post-perovskite ferric oxide (space group Cmcm); DFT (HSE06); HSE06 starting-point band gap for G0W0: 2.33 eV
strontium cobalt oxide SrCo4O8 (space group C2/m); DFT (HSE06); HSE06 starting-point band gap for G0W0: 2.49 eV
P2 S6 V1 Zn1 (space group C2); DFT (HSE06); HSE06 starting-point band gap for G0W0: 2.99 eV
Cu3 O4 Si1 (space group I-42m); DFT (HSE06); HSE06 starting-point band gap for G0W0: 1.23 eV
Fe9O10 (space group P-1), start: HSE06; DFT (HSE06); HSE06 starting-point band gap for G0W0: 1.72 eV
rubidium vanadium oxide RbV4O8 (space group C2/m), start: HSE06; DFT (HSE06); HSE06 starting-point band gap for G0W0: 1.42 eV
sodium iron trifluoride (NaFeF3) (space group Cmcm), start: HSE06; DFT (HSE06); HSE06 starting-point band gap for G0W0: 3.77 eV
thallium vanadium oxide TlV4O8 (space group Cm); DFT (HSE06); HSE06 starting-point band gap for G0W0: 1.45 eV
Ti2VO4 (space group C2/m), start: HSE06; DFT (HSE06); HSE06 starting-point band gap for G0W0: 2.11 eV
strontium copper fluoride Sr2CuF6 (space group Cmce); DFT (HSE06); HSE06 starting-point band gap for G0W0: 5.55 eV
aluminum chromium oxide Al3CrO6 (space group R3), start: HSE06; DFT (HSE06); HSE06 starting-point band gap for G0W0: 5.48 eV
lithium vanadium fluoride Li2VF5 (space group C2/c); DFT (HSE06); HSE06 starting-point band gap for G0W0: 3.75 eV
HfV2O6 (space group P42/mnm), start: HSE06; DFT (HSE06); HSE06 starting-point band gap for G0W0: 2.32 eV
magnesium vanadium oxide MgVO3 (space group Cmcm); DFT (HSE06); HSE06 starting-point band gap for G0W0: 4.21 eV
magnesium vanadium oxide Mg4VO5 (space group R-3m), start: HSE06; DFT (HSE06); HSE06 starting-point band gap for G0W0: 3.12 eV
titanium(III) oxide (Ti2O3) (space group C2/c); DFT (HSE06); HSE06 starting-point band gap for G0W0: 1.71 eV
barium chromate(V) (Ba3Cr2O8) (space group C2); DFT (HSE06); HSE06 starting-point band gap for G0W0: 2.33 eV
MnBO3 (space group C2/c); DFT (HSE06); HSE06 starting-point band gap for G0W0: 1.93 eV